Calculated properties

Calculations on Sn-119 Mossbauer data on monoclinic SnK5Sb3 in P21/c with r²SCAN+rVV10 yield an isomer shift (IS) at the Sn site relative to CaSnO3 or SnO2 of 1.88 mm/s, an electric quadrupole splitting at the tin nucleus of 0.51 mm/s, an electric field gradient V_zz at Sn of -5.65 ×10²¹ V/m² and an EFG asymmetry (Sn) of 0.75.

With r2SCAN, we obtain for the 119Sn Mössbauer spectrum of NbMnRuSn in F-43m an isomer shift (IS) at the Sn site relative to CaSnO3 or SnO2 of 1.21 mm/s, an electric quadrupole splitting at the tin nucleus of 0.01 mm/s, an electric field gradient V_zz at Sn of -0.16 ×10²¹ V/m² and an EFG asymmetry (Sn) of 0.00.

With r2SCAN, we obtain for the 119Sn Mössbauer spectrum of YMgGaSn in Pmmm an isomer shift (IS) at the Sn site relative to CaSnO3 or SnO2 of 2.00 mm/s, an electric quadrupole splitting at the tin nucleus of -1.39 mm/s, an electric field gradient V_zz at Sn of 15.3 ×10²¹ V/m² and an EFG asymmetry (Sn) of 0.78.

Calculations on Sn-119 Mossbauer data on orthorhombic SnAg2SeS2 in Cmc21 with r²SCAN+rVV10 yield an isomer shift (IS) at the Sn site relative to CaSnO3 or SnO2 of 1.59 mm/s, an electric quadrupole splitting at the tin nucleus of 1.03 mm/s, an electric field gradient V_zz at Sn of -11.6 ×10²¹ V/m² and an EFG asymmetry (Sn) of 0.65.

Calculations on the 119Sn Mössbauer spectrum of Ba6SnTe3I2 in C2/m with r²SCAN+rVV10 yield an isomer shift (IS) at the Sn site relative to CaSnO3 or SnO2 of 1.97 mm/s, an electric quadrupole splitting at the tin nucleus of 0.23 mm/s, an electric field gradient V_zz at Sn of -2.75 ×10²¹ V/m² and an EFG asymmetry (Sn) of 0.24.

With r2SCAN, we obtain for Sn-119 Mossbauer data on tetragonal SnZn2Sc2 in P4/mbm an isomer shift (IS) at the Sn site relative to CaSnO3 or SnO2 of 1.60 mm/s, an electric quadrupole splitting at the tin nucleus of 0.36 mm/s, an electric field gradient V_zz at Sn of -4.36 ×10²¹ V/m² and an EFG asymmetry (Sn) of 0.00.

With r2SCAN, we obtain for Sn-119 Mossbauer data on tetragonal Sn2Zr2Hf in P4/mbm an isomer shift (IS) at the Sn site relative to CaSnO3 or SnO2 of 1.69 mm/s, an electric quadrupole splitting at the tin nucleus of -0.78 mm/s, an electric field gradient V_zz at Sn of 9.10 ×10²¹ V/m² and an EFG asymmetry (Sn) of 0.41.

Calculations on the 119Sn Mössbauer spectrum of Mg4Ga5Sn in P4/mmm with r2SCAN yield an isomer shift (IS) at the Sn site relative to CaSnO3 or SnO2 of 2.79 mm/s, an electric quadrupole splitting at the tin nucleus of -0.16 mm/s, an electric field gradient V_zz at Sn of 1.94 ×10²¹ V/m² and an EFG asymmetry (Sn) of 0.00.

Calculations on the 119Sn Mössbauer spectrum of TlTiSnCl6 in C2/c with r²SCAN+rVV10 yield an isomer shift (IS) at the Sn site relative to CaSnO3 or SnO2 of 4.09 mm/s, an electric quadrupole splitting at the tin nucleus of 0.58 mm/s, an electric field gradient V_zz at Sn of -6.20 ×10²¹ V/m² and an EFG asymmetry (Sn) of 0.88.

Calculations on Sn-119 Mossbauer data on tetragonal Sn2Ir2Sr in I4/mmm with r2SCAN yield an isomer shift (IS) at the Sn site relative to CaSnO3 or SnO2 of 1.61 mm/s, an electric quadrupole splitting at the tin nucleus of -0.65 mm/s, an electric field gradient V_zz at Sn of 7.86 ×10²¹ V/m² and an EFG asymmetry (Sn) of 0.00.

With r2SCAN, we obtain for the 119Sn Mössbauer spectrum of Na2Sn(BO3)2 in R-3 an isomer shift (IS) at the Sn site relative to CaSnO3 or SnO2 of -0.04 mm/s, an electric quadrupole splitting at the tin nucleus of 0.09 mm/s, an electric field gradient V_zz at Sn of -1.06 ×10²¹ V/m² and an EFG asymmetry (Sn) of 0.00.

With r²SCAN+rVV10, we obtain for Sn-119 Mossbauer data on orthorhombic SnIn4Se7 in Pmn21 an isomer shift (IS) at the Sn site relative to CaSnO3 or SnO2 of 3.39 mm/s, an electric quadrupole splitting at the tin nucleus of 1.19 mm/s, an electric field gradient V_zz at Sn of -13.8 ×10²¹ V/m² and an EFG asymmetry (Sn) of 0.48.

With r2SCAN, we obtain for the 119Sn Mössbauer spectrum of SrPt2SnGe in P4/nmm an isomer shift (IS) at the Sn site relative to CaSnO3 or SnO2 of 1.71 mm/s, an electric quadrupole splitting at the tin nucleus of 1.02 mm/s, an electric field gradient V_zz at Sn of -12.3 ×10²¹ V/m² and an EFG asymmetry (Sn) of 0.00.

With r2SCAN, we obtain for the 119Sn Mössbauer spectrum of Mg5In8Sn in I-4 an isomer shift (IS) at the Sn site relative to CaSnO3 or SnO2 of 2.91 mm/s, an electric quadrupole splitting at the tin nucleus of 0.10 mm/s, an electric field gradient V_zz at Sn of -1.26 ×10²¹ V/m² and an EFG asymmetry (Sn) of 0.00.

With r²SCAN+rVV10, we obtain for Sn-119 Mossbauer data on orthorhombic SnRb2TeS5 in Cmc21 an isomer shift (IS) at the Sn site relative to CaSnO3 or SnO2 of 1.35 mm/s, an electric quadrupole splitting at the tin nucleus of 1.11 mm/s, an electric field gradient V_zz at Sn of -13.4 ×10²¹ V/m² and an EFG asymmetry (Sn) of 0.12.

With r2SCAN, we obtain for Sn-119 Mossbauer data on cubic Sn2Pd21P6 in Fm-3m an isomer shift (IS) at the Sn site relative to CaSnO3 or SnO2 of 2.24 mm/s and an electric quadrupole splitting at the tin nucleus of 0.00 mm/s.